Computed values

Formula & System & Functional & Remark & Reacting Mo-O distance at the transition state [Å] & Reacting Mo-C distance at the transition state [Å] \\
\hline
amorphous Al2O3 surface with an OH density of 7.2 nm⁻² & reaction [C4H7O2]* + Mo(CO)6 → [C4H7O2]Mo(CO)5* + CO at a full inhibitor layer of butanoic acid (bound by nPrCOOH + OH* → C4H7O2* + H2O; 4.5 per nm²), less one molecule per cell,, slab cell with a surface area of 1.11 nm² & r2SCAN+rVV10 & an unconfirmed saddle; one patch of a glass that a learned potential made; the reference layer relaxed to a lower form; the slab has a lower form & 2.70 & 2.73 \\